We ran DFT-PBEsol on an Au atom occupying a Si lattice site in 4H-CSi (4H polytype, hexagonal (h) Si site, charge -1, 2 unpaired electrons) (remark: its small supercell probably lowers the symmetry; from a small supercell, whose images affect the defect strongly; rough, as its distortion may be an artifact of one k-point) and found that its distance between Au and its nearest C neighbour is 2.09 Å, its interatomic distance r_Au–C (2nd nearest C) is 2.11 Å, its 3rd shortest Au–C interatomic distance is 2.13 Å and its separation between gold and its 4th closest neighboring carbon atom is 2.13 Å.